Simulation summary

Crystal & Symmetry & Case & Functional & Remark & Result \\
\hline
decomposition of surface-bound SiHOC(CH$_3$)(CHC(CH$_3$)(O)) to adsorbed acetylacetonate and adsorbed SiH on ruthenium (0001) & - & acac: acetylacetonate & RPBE//rev-vdW-DF2 & not checked against measurements & ΔE$_{rxn}$ (species adsorbed separately) -0.10 eV \\
Cu–Zr pair (neutral atoms, isolated) & - & lowest electronic state found, classical scattering by the repulsive part of the potential, Cu striking Zr at rest, by laboratory energy & scalar-relativistic r²SCAN & not checked against measurements & nuclear stopping cross-section S$_n$(E) at E = 170 eV 314 eV Å²; nuclear stopping cross-section S$_n$(E) at E = 509 eV 596 eV Å²; nuclear stopping cross-section S$_n$(E) at E = 1697 eV 1130 eV Å²; nuclear stopping cross-section S$_n$(E) at E = 5090 eV 1810 eV Å² \\
I41/amd TiO$_2$ (anatase) as a freestanding (101) slab 4 cation layers thick & - & bare & r²SCAN+rVV10 & not checked against measurements & mean interplanar spacing of cation planes 1 and 2 over both film surfaces, indexed from each surface inwards 3.511 Å; mean interplanar spacing of cation planes 2 and 3 over both film surfaces, indexed from each surface inwards 3.489 Å \\
amorphous In-Ga oxide (In:Ga = 1:1) & - & In atom (bonded to 6 O at 2.11 to 2.24 Å), defect-free, quenched sample 2 & r2SCAN & such values missed their lab check, which had only other elements; a learned potential made the glass & quadrupole coupling constant C_Q of ¹¹⁵In -106 MHz; asymmetry parameter of the nuclear quadrupole interaction 0.22 \\
wurtzite polymorph of Al$_{0.75}$Sc$_{0.25}$N with 2.08 vacancies per 100 cation sites charge-balanced by 2.08 vacancies per 100 N sites & - & stress-free, one quasi-random Al35Sc12N47 cell, single domain & LDA & - & piezoelectric constant e$_{33}$ 2.75 C/m2; piezoelectric constant e$_{31}$ -0.69 C/m2; piezoelectric constant e$_{15}$ -0.24 C/m2; thin-film piezoelectric stress constant e31,f (clamped) -2.49 C/m2 \\
CH3I adsorbed on Si-terminated MnP-type RhSi(011) (axes b < a < c) & - & - & optB88-vdW//rev-vdW-DF2 & the same calculation in rev-vdW-DF2 missed its lab check on binding energies & G$_{ads}$ (harmonic), 10 Pa, 200 °C 0.39 eV; G$_{ads}$ (harmonic), 10 Pa, 300 °C 0.61 eV; G$_{ads}$ (harmonic), 10 Pa, 400 °C 0.82 eV \\
GaInO$_4$Zn & P2/m & pair made of a lithium-for-zinc substitution and a fluorine-for-oxygen substitution, Ga and Zn ordered in rows, charge +2, spin 1, on the O site with 3 In and 1 Zn at a mean 2.12 Å, about C1 symmetry, nucleus: Ga with 5 O at 1.85 to 2.09 Å, 1.97 Å from the atom with the most spin, mean of 2 alike & r²SCAN on HSE06 geometries & the isotropic part lacks core polarization; in a test radical the isotropic part was over 25% off the all-electron value & Fermi contact term for ⁶⁹Ga -31.2 MHz; anisotropic part (A∥ − a$_{iso}$)/2 of the ⁶⁹Ga hyperfine interaction 0.44 MHz \\
slab model of the orthorhombic Pbcn ZrO$_2$ (001) surface (free-standing, 6 cation layers) & - & indexed on a 5.0 × 5.6 × 5.2 Å cell, bare & r²SCAN+rVV10 & not checked against measurements; the Pbcn crystal isn't quite a minimum; the film left that phase as it relaxed, and what it became depends on the search & mean interplanar spacing of cation planes 1 and 2 over both film surfaces, indexed from each surface inwards 2.252 Å; mean interplanar spacing of cation planes 2 and 3 over both film surfaces, indexed from each surface inwards 2.782 Å; mean interplanar spacing of cation planes 3 and 4 over both film surfaces, indexed from each surface inwards 2.296 Å \\
Ar–Tc pair (neutral atoms, isolated) & - & lowest electronic state found, classical scattering by the repulsive part of the potential, Ar striking Tc at rest, by laboratory energy & scalar-relativistic r²SCAN & not checked against measurements & nuclear stopping cross-section S$_n$(E) at E = 141 eV 230 eV Å²; nuclear stopping cross-section S$_n$(E) at E = 422 eV 420 eV Å²; nuclear stopping cross-section S$_n$(E) at E = 1408 eV 733 eV Å²; nuclear stopping cross-section S$_n$(E) at E = 4224 eV 1070 eV Å² \\
one Zn atom on a perfect, vacancy-free 1T-SnS$_2$ ML sheet (freestanding) & - & at the transition state for passing through & r²SCAN+rVV10 & - & deformation energy of the sheet 3.60 eV \\
CuAu-type In$_{0.5}$Ga$_{0.5}$As & - & gallium–arsenic divacancy, an ordered alloy, in its lowest form at each charge & r2SCAN & not checked against measurements & lowest eigenvalue of the elastic dipole tensor in charge state 0 (positive for lattice expansion) -1.5 eV; second-largest principal component of the elastic dipole tensor for charge state 0 (positive if the defect expands the lattice) -0.4 eV; largest eigenvalue of the defect force-dipole tensor at charge 0 (positive when the defect expands the lattice) 4.1 eV \\
bare NiSi(010), in the setting Pnma, whose b is the shortest axis & - & surface Ni atom (bonded to 4 Si, and to S of the adsorbate; 0.2 Å above the adsorbate-free surface's top heavy atom) beside intact adsorbed EtSH, coverage 0.89 per nm² & r²SCAN ΔSCF on r²SCAN+rVV10 geometries & its lab check passed, but had no case like this; the thin slab distorts; the surface is metastable, as it has a lower form; its calibration, in a metal, may not carry over; at best metastable, as a reacted form is lower & Ni 2p3/2 binding energy (referenced to the Fermi level, calibrated to one measured line) 853.08 eV \\
gas-phase reaction TaCl4(OSiMe3) → TaCl4 + OSiMe3 & - & - & r²SCAN-D4//PBE0-D3(BJ) & not checked against measurements & reaction enthalpy for bond cleavage at 298 K 457.4 kJ mol⁻¹ \\
the reaction Al(N(CH3)2)Br2* → AlBr2* + N(CH3)2* on Al-terminated γ-TiAl(110) & - & - & rev-vdW-DF2 & this method puts whole depositions too far uphill & ΔE$_{rxn}$ (species adsorbed separately) 0.31 eV \\
a-In–Ga–Zn–O with cation ratio In:Ga:Zn = 1:1:2 & - & O atom (neighbours Zn at 1.95 Å (which has 4 O), Zn at 2.00 Å (4 O), Zn at 2.04 Å (4 O), Zn at 2.07 Å (4 O)), defect-free, quenched sample 6 & r²SCAN ΔSCF & not checked against measurements; a learned potential made the glass & O 1s core-level shift (CLS) from the mean O binding energy in the pristine film 0.20 eV \\
gaseous MoMeF2 & - & name: difluoro(methyl)molybdenum & CCSD(T)//ωB97X-D3(BJ) & not checked against measurements & VIE 8.85 eV; adiabatic IP 8.48 eV; vertical EA 0.78 eV; adiabatic electron affinity 1.11 eV; E(neutral) − E(anion) at the anion's equilibrium geometry 1.91 eV \\